DFT results

COSc₆Sn₂ (Fm3̄m) | DFT-r2SCAN | mean Bader charge (Sc): 1.44 e | mean Bader charge (Sn): -2.30 e | mean Bader charge (C): -2.43 e | mean Bader charge (O): -1.59 e